DFT results

r2SCAN run on ScPdNiGa(110) in #216, 10.9 Å slab finished: surface energy γ = 1.36 J/m^2
r2SCAN+D3(BJ)-ATM run on TiV5 in Cmmm, (100) surface, 8.6 Å film finished: workfunction = 4.85 eV